Simulation summary

Compound; System; Theory; Remark; Core-level F 1s binding energy (from the vacuum level of the adsorbate-free surface, calibrated to one measured line) [eV]
amorphous SiO2 with 4.1 Si-CH3 per nm²; "F atom (in a molecule with no bond to the surface; bonded to C; one of 3 alike) of intact adsorbed CF3COOH, coverage 0.69 per nm²"; PBEsol ΔSCF on r2SCAN+rVV10 geometries; "its lab check passed, but had no case like this; one small patch, and a learned potential made the glass"; 693.31
OH-terminated m-HfO2(-111) (terminal OH: 2.3 nm⁻², bridging OH: 2.3 nm⁻²); F atom (bonded to 3 Hf of the surface) of reacted NF3 (split into FN (on O) and 2 × F (on Hf)), θ = 0.76 nm⁻²; PBEsol ΔSCF on r2SCAN+rVV10 geometries; "its lab check passed, but had no case like this; other products may be lower"; 690.55